Formula; Symmetry; System; Functional; Result
Pt2NiSi3; R3m; -3% biaxial strain in the (11-20) plane, other dimensions held; HISS; "density of states within about 0.2 eV of the Fermi level 0.255 states/eV per atom; energy relative to the unstrained cell 36.64 meV/atom; mean in-plane stress, positive in tension -13.99 GPa"
orthorhombic Zr3CuAs; Cmcm; -; vdW-DF-C09; density of states within about 0.2 eV of the Fermi level 0.854 states/eV per atom
monoclinic Zr3Ti2VCu2; C2; -; HSE06; "density of states within about 0.2 eV of the Fermi level 0.428 states/eV per atom; spin polarisation near the Fermi level 0.29 %; largest spin moment on one atom 2.334 μB"
orthorhombic Ti2Mo2CN; Imm2; (100) plane strained biaxially by -3%; PBEsol; "density of states within about 0.2 eV of the Fermi level 0.826 states/eV per atom; energy relative to the unstrained cell 24.56 meV/atom; mean in-plane stress, positive in tension -11.06 GPa"
Ti4Si2SnPb; P2/m; -; MS0; density of states within about 0.2 eV of the Fermi level 0.578 states/eV per atom
tetragonal Y3PdCd2; P4/mmm; -; WC; density of states within about 0.2 eV of the Fermi level 0.794 states/eV per atom
tetragonal AgAl2S4; P-42m; (001) plane strained biaxially by +0.5%; PBEsol; "density of states within about 0.2 eV of the Fermi level 0.573 states/eV per atom; energy relative to the unstrained cell 0.337 meV/atom; mean in-plane stress, positive in tension 0.415 GPa"
orthorhombic Rh5Sn3; Cmmm; (001) plane strained biaxially by -3.6%, remaining dimensions unchanged; PBEsol; "density of states within about 0.2 eV of the Fermi level 0.557 states/eV per atom; energy relative to the unstrained cell 64.28 meV/atom; mean in-plane stress, positive in tension -19.75 GPa"